Simulation summary

Task: estimate the DFT-r2SCAN result for WCaO4 (space group I41/a).
Answer: rigidity modulus 38 GPa and elastic modulus (E) 100 GPa
Measurements on it find a shear modulus of 37.18 GPa (tetragonal, 295 K, Hill average of single-crystal elastic constants) and a Young's modulus of 96 GPa.

Task: estimate the r2SCANh result for AlCd2PN4 (space group P-42m).
Answer: V/N 11.9 Å^3/atom

Task: estimate the DFT-r2SCAN result for BaCuSi2O6 (space group Cmcm).
Answer: site magnetic moment (max.) 0.70 Bohr magnetons, magnetization 0.00 T and energy of the lowest non-ferromagnetic order relative to the ferromagnetic state -12 meV per magnetic atom

Task: estimate the r2SCAN+U result for Fe2Gd2SrO7 (space group Cmc21).
Answer: site magnetic moment (max.) 6.83 Bohr magnetons, magnetization 0.00 T and energy of the lowest non-ferromagnetic order relative to the ferromagnetic state -137 meV per magnetic atom

Q: What does r2SCAN+U give for FeRbF4 (space group Pbcn)?
A: The heat of formation is -2.83 eV atom⁻¹.

Q: What does DFT-r2SCAN give for MoBi2O6 (space group I-42m)?
A: The heat of formation is -1.64 eV atom⁻¹.

Task: estimate the DFT-r2SCAN result for OsO2 (space group P21/c).
Answer: site magnetic moment (max.) 0.48 Bohr magnetons, magnetization 0.00 T, Fermi-level spin polarization magnitude 0.0 % and energy of the lowest non-ferromagnetic order relative to the ferromagnetic state -19 meV per magnetic atom

Task: estimate the DFT-PBE result for Ni4CaB (space group P6/mmm).
Answer: density ρ 6.28 g/cm^3, E_hull (compound itself excluded from the hull) -21 meV/atom, E_coh per atom 4.84 eV atom⁻¹ and electronic DOS g(EF) 0.53 per eV per atom

Q: What does DFT-PBE give for ZrHoS2 (space group R-3m)?
A: The heat of formation is -1.69 eV atom⁻¹.

Q: What does r2SCAN+rVV10 give for LaBa4SbTe4 (space group R3m)?
A: The heat of formation is -1.95 eV atom⁻¹.

Q: What does vdW-DF3-opt2 give for DyLiS2 (space group P-3m1) (remark: 4f levels left out)?
A: The computed VBM–CBM gap is 1.79 eV.

Task: estimate the DFT-r2SCAN result for Co2NiB (space group Pnma).
Answer: net magnetic moment μ 0.82 μB per atom

Q: What does r2SCAN+U give for Fe2O3 (space group R-3)?
A: The net magnetic moment μ is 1.00 μB per atom.
In the lab, Fe2O3 (γ) shows a saturation moment per atom of 0.472 μB (4.2 K).

Q: What does r2SCAN+rVV10 give for Fe2BiAcO6 (space group R3)?
A: The heat of formation is -2.20 eV atom⁻¹.

Task: estimate the a learned potential, on a structure that the potential relaxed and DFT didn't result for TiSiB (space group Cmcm).
Answer: volume of the MLFF-optimized structure without DFT optimization 11.04 Å^3/atom, MLIP formation energy (MLIP-relaxed structure, no DFT relaxation) -0.618 eV atom⁻¹ and ML-potential decomposition energy (negative if stable, structure relaxed by the potential and not by DFT) 155 meV/atom

Q: What does DFT-r2SCAN give for Pb2TlNa (space group P4/mmm)?
A: The net magnetic moment μ is 0.00 μB per atom.